Calculated properties

r2SCAN+U+rVV10 predicts that MnGeI4 (C2/m) has an electron mass parallel to the b-axis of 0.23 m0, an effective electron mass at 2° to the ab-plane normal of 0.51 m0 and an electron effective mass in a direction tilted 2 degrees from the a axis of 1.5 m0.

r2SCAN+U+rVV10 gives Cs3Mn2SnBr9 (P-3m1, trigonal) a me* (∥ ab) of 0.34 m0 and a me*[001] of 0.51 m0.

r2SCAN+rVV10 predicts that zinc thiogallate (ZnGa2S4) (R-3m, rhombohedral) has a me* (∥ ab) of 0.20 m0 and a me*[001] of 0.33 m0.

r2SCAN+rVV10 predicts that TlAgPb2Cl6 (R3, rhombohedral) has a me* (∥ ab) of 1.4 m0 and a me*[001] of 1.5 m0.

r2SCAN+rVV10 gives La2Br5 (P2_1/m, monoclinic) an electron mass parallel to the b-axis of 1.3 m0, a me* at 4° from [10−1] of 6.2 m0 and a me* at 26° from [101] of 34 m0.

r2SCAN gives Ca2SnMoO6 (P2_1/c, monoclinic) a conduction-band effective mass 18° off the bc-plane normal of 2.3 m0, an electron mass parallel to the b-axis of 5.4 m0 and a me* at 18° from c of 20 m0.

r2SCAN+rVV10 predicts that TbFe(CN)6·4H2O (Cmcm) has a me* along a of 2.3 m0 and an electron mass parallel to the b-axis of 7.4 m0.

r2SCAN+rVV10 gives C11H11CdN3O8 (P-1, triclinic) a me* at 6° from c of 8.0 m0.

r2SCAN gives CuGa2AsSe2 (I-4m2, tetragonal) a me* (∥ ab) of 0.056 m0 and a me*[001] of 0.076 m0.

r2SCAN predicts that KHoSiS4 (P2_1, monoclinic) has an electron mass parallel to the b-axis of 0.87 m0, an electron effective mass in a direction tilted 3 degrees from the a axis of 1.1 m0 and an effective electron mass at 3° to the ab-plane normal of 8.0 m0.

r2SCAN gives BiAl(BO3)2 (C2, monoclinic) an effective electron mass at 3° to the ab-plane normal of 0.68 m0, an electron effective mass in a direction tilted 3 degrees from the a axis of 0.92 m0 and an electron mass parallel to the b-axis of 1.1 m0.

r2SCAN+rVV10 gives LiTl2RuCl6 (P-3m1) a me* (∥ ab) of 3.1 m0 and a me*[001] of 25 m0.